At the rev-vdW-DF2 on r2SCAN+rVV10 geometries level, one Cr atom on suspended single-layer 1H-WSe$_{2}$ with a pair of neighbouring V_Se in the upper face (remark: not checked against measurements; assumes that the spin changes freely) shows a barrier to pass through the sheet from where it lands (from above) of 2.59 eV and a barrier to pass through the sheet from where it lands (from below) of 0.91 eV.

According to rev-vdW-DF2 on r2SCAN+rVV10 geometries, a single Mn adatom on free-standing monolayer h-BN with an H-terminated six-atom ring vacancy (6 rim atoms, one H each) (remark: not checked against measurements) has a barrier to pass through the sheet from where it lands of 1.23 eV.

According to RPBE on r2SCAN+rVV10 geometries, a single Ir adatom on free-standing monolayer h-BN with one B monovacancy under 6% biaxial tensile strain (remark: not checked against measurements; leaving the opening costs more) has a barrier to pass through the sheet from where it lands of 0.87 eV.

At the rev-vdW-DF2 on r2SCAN+rVV10 geometries level, single Au atom on freestanding 1H-MoSe$_{2}$ monolayer with one Se vacancy in the top Se layer (remark: not checked against measurements) shows a barrier to pass through the sheet from where it lands (from above) of 5.13 eV and a barrier to pass through the sheet from where it lands (from below) of 3.02 eV.

At the HSE06+rVV10 on r2SCAN+rVV10 geometries level, one Cr atom on free-standing pristine hexagonal bilayer SiO2 (remark: not checked against measurements) shows a barrier to pass through the sheet from where it lands of 0.65 eV.

According to rev-vdW-DF2 on r2SCAN+rVV10 geometries, one Pb atom on free-standing graphene with a divacancy rebuilt as three pentagons and three heptagons (remark: not checked against measurements) has a barrier to pass through the sheet from where it lands of 8.60 eV.

At the rev-vdW-DF2 on r2SCAN+rVV10 geometries level, Pt adatom on a free-standing 1T-PtS$_{2}$ monolayer with a nearest-neighbour S divacancy across the layer, one vacancy in the top and one in the bottom face (remark: not checked against measurements; the empty opening is metastable) shows a barrier to pass through the sheet from where it lands of 2.19 eV.

At the r2SCAN+rVV10 level, one Cs atom on free-standing nanoporous graphene with a H-terminated one-ring pore (6 C atoms removed, 6 rim atoms each bonded to one H) (remark: not checked against measurements) shows a barrier to pass through the sheet from where it lands of 3.42 eV.

At the rev-vdW-DF2 on r2SCAN+rVV10 geometries level, one Ir atom on free-standing pristine monolayer 1H-MoSe2 (remark: not checked against measurements) shows a barrier to pass through the sheet from where it lands of 1.10 eV and a barrier to pass through the sheet from its deepest site of 1.15 eV.

At the r2SCAN+rVV10 level, single Ta atom on a pristine 2D GaSe sheet, one monolayer thick and freestanding (remark: not checked against measurements; a trap on the path costs more to leave; the highest hop lies on one face, not in the crossing) shows a barrier to pass through the sheet from where it lands of 0.06 eV.

At the HSE06+rVV10 on r2SCAN+rVV10 geometries level, Ti (single atom) / free-standing pristine 1L 1H-WSe$_{2}$ (remark: not checked against measurements; a trap on the path costs more to leave; the highest hop lies on one face, not in the crossing; assumes that the spin changes freely) shows a barrier to pass through the sheet from where it lands of 0.86 eV.

At the r2SCAN+rVV10 level, one Pt atom on a free-standing 1H-WSe$_{2}$ monolayer with a top-bottom Se vacancy pair at the closest possible separation (remark: not checked against measurements; the saddle is unconfirmed; assumes that the spin changes freely; leaving the opening costs more) shows a barrier to pass through the sheet from where it lands of 1.97 eV.

According to HSE06+rVV10 on r2SCAN+rVV10 geometries, Sb adatom on a free-standing 1T-PtSe$_{2}$ monolayer with a nearest-neighbour Se divacancy across the layer, one vacancy in the top and one in the bottom face (remark: not checked against measurements; leaving the opening costs more) has a barrier to pass through the sheet from where it lands of 1.83 eV.

According to HSE06-D3(BJ) on r2SCAN+rVV10 geometries, a single sulfur atom on a pristine suspended single-layer 1H-WS$_{2}$ membrane (remark: r2SCAN+rVV10 missed the one such barrier measured; bonds of the sheet break open; the guest pulls one of the sheet's atoms from its place; the atom probably desorbs more easily than it passes; changing places with one of the sheet's atoms may be far easier; changing places with one of the sheet's atoms is probably far easier; partly strain, at r2SCAN+rVV10's lattice constant) has a barrier to pass through the sheet from where it lands of 6.03 eV.

According to RPBE on r2SCAN+rVV10 geometries, single Au atom on freestanding 1H-MoTe$_{2}$ monolayer with one Te vacancy in the top Te layer (remark: not checked against measurements; from below, a trap on the path costs more to leave) has a barrier to pass through the sheet from where it lands (from above) of 3.66 eV and a barrier to pass through the sheet from where it lands (from below) of 1.79 eV.

According to HSE06+rVV10 on r2SCAN+rVV10 geometries, single Sc atom on freestanding monolayer h-BN with one B vacancy (remark: not checked against measurements; leaving the opening costs more) has a barrier to pass through the sheet from where it lands of 2.10 eV.

At the rev-vdW-DF2 on r2SCAN+rVV10 geometries level, lone copper atom on a free-standing one-layer h-BN membrane with a 21.8° pentagon/heptagon tilt grain boundary of the N-N bonded type (remark: not checked against measurements) shows a barrier to pass through the sheet from where it lands (from above) of 1.86 eV and a barrier to pass through the sheet from where it lands (from below) of 1.97 eV.

At the RPBE on r2SCAN+rVV10 geometries level, Cu adatom on a free-standing 1T-TiS$_{2}$ monolayer with a nearest-neighbour S divacancy across the layer, one vacancy in the top and one in the bottom face (remark: not checked against measurements; the empty opening is metastable; a trap on the path costs more to leave; assumes that the spin changes freely) shows a barrier to pass through the sheet from where it lands of 0.66 eV.

At the RPBE on r2SCAN+rVV10 geometries level, one Ru atom on free-standing monolayer 1H-WSe2 with a vacancy of one W and three of its Se neighbours (cut from the upper face) (remark: not checked against measurements; assumes that the spin changes freely; leaving the opening costs more) shows a barrier to pass through the sheet from where it lands (from above) of 1.34 eV and a barrier to pass through the sheet from where it lands (from below) of 1.33 eV.

According to rev-vdW-DF2 on r2SCAN+rVV10 geometries, one Ir atom on free-standing monolayer 1H-MoTe2 with one Te vacancy in the upper face (remark: not checked against measurements) has a barrier to pass through the sheet from where it lands (from above) of 3.15 eV and a barrier to pass through the sheet from where it lands (from below) of 0.05 eV.

According to r2SCAN+rVV10, Ag adatom on a free-standing 1T-HfS$_{2}$ monolayer with a nearest-neighbour S divacancy across the layer, one vacancy in the top and one in the bottom face (remark: not checked against measurements) has a barrier to pass through the sheet from where it lands of 1.56 eV.

According to rev-vdW-DF2 on r2SCAN+rVV10 geometries, single Y atom on freestanding 1H-MoSe$_{2}$ monolayer with one Se vacancy in the top Se layer (remark: not checked against measurements) has a barrier to pass through the sheet from where it lands (from above) of 4.84 eV and a barrier to pass through the sheet from where it lands (from below) of 1.78 eV.

At the RPBE on r2SCAN+rVV10 geometries level, one Al atom on suspended single-layer 1H-MoS$_{2}$ with a pair of neighbouring V_S in the upper face (remark: not checked against measurements) shows a barrier to pass through the sheet from where it lands (from above) of 2.85 eV and a barrier to pass through the sheet from where it lands (from below) of 2.65 eV.

According to rev-vdW-DF2 on r2SCAN+rVV10 geometries, Ag on free-standing 1L h-BN with a V_B whose 3 under-coordinated rim atoms are replaced by O (remark: not checked against measurements) has a barrier to pass through the sheet from where it lands of 3.62 eV.